| Compound | Case | Functional | Remark | min. Mo-Mo bond distance [Å] | Longest Mo-Mo bond distance [Å] | Mo(surface)-C(adsorbate) bond distance [Å] | Mo(surface)-Ru(adsorbate) bond distance [Å] |
|---|---|---|---|---|---|---|---|
| bare Mo(110) | surface Mo atom (bonded to 10 Mo, and to C and Ru of the adsorbate; 0.1 Å above the adsorbate-free surface's top heavy atom) beside intact adsorbed (benzene)(1,3-cyclohexadiene)ruthenium, coverage 0.89 per nm² | r2SCAN+rVV10 | partly dissociated, with a bond stretched by over 18% | 2.59 | 3.36 | 2.55 | 2.58 |